DFT results

2×1 reconstruction of the clean Si(001) surface, reaction GeH2(g) → GeH2* (addition to dangling bonds; the Ge atom bridges the two sites) at neighbouring atoms of two dimers in one row (bare Si and bare Si), 2.36 nm² cell
functional: RPBE//r²SCAN+rVV10
remark: r2SCAN+rVV10 missed its lab check on barriers; a barrierless path may exist; a lower path may exist; a state with two lone dangling bonds may have a lower, spin-polarized form
activation barrier (from the adsorbed state): 0.86 eV
transition-state energy (relative to the separated reactants): -1.40 eV
reverse barrier: 0.72 eV

hydroxylated (101) surface of α-cristobalite SiO2, 4.9 OH nm⁻², all single silanols, reaction O-H* + MoOCl4 → O-MoCl4(OH)* (addition across a double bond), 1.63 nm² cell
functional: ωB97M-V//r²SCAN+rVV10
remark: not checked against measurements; a higher saddle may lie on the way
activation barrier (from the adsorbed state): 1.18 eV
transition-state energy (relative to the separated reactants): 0.21 eV
reverse barrier: 0.25 eV
overall barrier (largest rise from any state to a later one): 1.18 eV